{"formula": "Cu3Sn", "case": "film, in (111) orientation,, ~9 Å thick", "xc": "GGA-PBEsol", "workfunction [eV]": 4.7}
{"formula": "TiW3(0001) surface", "sg": "R-3m", "case": "5.5-Å-thick slab", "xc": "WC", "workfunction [eV]": 3.4}
{"formula": "Sr3Au2Ge2", "sg": "C2/m", "case": "(001) surface, 14.5 Å film", "xc": "r²SCAN", "workfunction [eV]": 3.0}
{"formula": "La2YNi(110) surface", "sg": "P4mm", "case": "9.8-Å-thick slab", "xc": "r²SCAN", "workfunction [eV]": 2.8}
{"formula": "LaYSeS(11-20) surface", "sg": "R3m", "case": "8.0-Å-thick slab", "xc": "HSE", "workfunction [eV]": 2.4}
{"formula": "BaBi3(311) surface", "sg": "Pm-3m", "case": "9.1-Å-thick slab", "xc": "vdW-DF3-opt2", "workfunction [eV]": 3.4}
{"formula": "RhNi3", "sg": "Pm-3m", "case": "(111) surface, 8.2 Å film", "xc": "HSEsol", "remark": "doubtful: the run may have ended in a false, metastable or unconverged electronic or spin state", "workfunction [eV]": 4.4}
{"formula": "AgAu3Sn(110) surface", "sg": "C2/c", "case": "9.1-Å-thick slab", "xc": "GGA-PBEsol", "workfunction [eV]": 4.7}
{"formula": "SrLa2(10-11) surface", "sg": "P-3m1", "case": "15.5-Å-thick slab", "xc": "r2SCAN+D4", "workfunction [eV]": 2.6}
{"formula": "YZrPSe(11-20) surface", "sg": "R3m", "case": "7.5-Å-thick slab", "xc": "mBEEF", "workfunction [eV]": 3.3}
{"formula": "Nb8Au(101) surface", "sg": "I4/mmm", "case": "12.7-Å-thick slab", "xc": "r2SCAN+SOC", "workfunction [eV]": 3.6}
{"formula": "ScTi4Rh5(101) surface", "sg": "P4/mmm", "case": "11.7-Å-thick slab", "xc": "DFT-LDA", "workfunction [eV]": 3.5}
{"formula": "RuRhCoAl(11-20) surface", "sg": "P3m1", "case": "4.1-Å-thick slab", "xc": "HISS", "workfunction [eV]": 4.4}
{"formula": "MgSc2Hf(110) surface", "sg": "P4/mmm", "case": "4.5-Å-thick slab", "xc": "r²SCAN", "workfunction [eV]": 3.3}
{"formula": "TiTaSi(101) surface", "sg": "P4/nmm", "case": "9.6-Å-thick slab", "xc": "DFT-LDA", "workfunction [eV]": 3.0}
{"formula": "HfRhAl(100) surface", "sg": "Pnma", "case": "12.6-Å-thick slab", "xc": "vdW-DF3-opt1", "workfunction [eV]": 3.5}
{"formula": "CaRhCoP2", "sg": "I-4m2", "case": "(100) surface, 5.8 Å film", "xc": "HSE", "remark": "doubtful", "workfunction [eV]": 4.0}
{"formula": "RuIrCuAl(110) surface", "sg": "P4mm", "case": "10.1-Å-thick slab", "xc": "r²SCAN", "workfunction [eV]": 4.9}
{"formula": "NbPt6Ni2(100) surface", "sg": "C2/m", "case": "11.0-Å-thick slab", "xc": "WC", "workfunction [eV]": 4.9}
{"formula": "Sc5Pt4Sn(110) surface", "sg": "P4/mmm", "case": "9.2-Å-thick slab", "xc": "HSE", "workfunction [eV]": 3.7}
{"formula": "LaRh2CoGa4(11-20) surface", "sg": "R-3m", "case": "4.2-Å-thick slab", "xc": "r²SCAN", "workfunction [eV]": 3.9}
{"formula": "ScNiAl2(001) surface", "sg": "Cmcm", "case": "16.6-Å-thick slab", "xc": "GGA-PBEsol", "workfunction [eV]": 4.0}
{"formula": "PtAg5", "case": "film, in (10-10) orientation,, approximately 13 Å in thickness, {11-20}-oriented in the parent hexagonal frame, copper in place of the outermost silver", "xc": "r²SCAN", "remark": "doubtful", "workfunction [eV]": 4.6}
{"formula": "Ni(111) surface", "case": "10.0-Å-thick slab", "experiment": "work function 5.22 eV (fcc, single crystal, (111) face, thermionic emission)", "xc": "r²SCAN", "workfunction [eV]": 4.9}
{"formula": "ScAg4(110) surface", "sg": "I4/m", "case": "4.6-Å-thick slab", "xc": "r2SCAN+SOC", "workfunction [eV]": 4.1}
{"formula": "Au5Ag(10-10) surface", "sg": "P-62m", "case": "8.6-Å-thick slab", "xc": "HSE", "workfunction [eV]": 4.9}
{"formula": "CrMn2Ni(110) surface", "sg": "P4/mmm", "case": "6.1-Å-thick slab", "xc": "r²SCAN", "remark": "doubtful", "workfunction [eV]": 4.9}
{"formula": "TaV2Co5", "sg": "I4/mmm", "case": "(100) surface, 7.2 Å film", "xc": "HSE", "workfunction [eV]": 4.5}
{"formula": "Mg2Sc2Zr", "case": "film, in (001) orientation,, film thickness ~11 Å, plane indexed on the ordered lattice, Hg replacing the outermost Mg atoms", "xc": "HSE", "workfunction [eV]": 4.0}
{"formula": "BaPdP(100) surface", "sg": "I41md", "case": "10.9-Å-thick slab", "xc": "r²SCAN", "workfunction [eV]": 2.9}
{"formula": "ordered InP0.5As0.5(110) surface", "sg": "P4/mmm", "case": "13.9-Å-thick slab", "xc": "HSE", "workfunction [eV]": 4.8}
{"formula": "Pd5Ag7(100) surface", "sg": "C2/m", "case": "12.9-Å-thick slab", "xc": "r²SCAN", "workfunction [eV]": 4.8}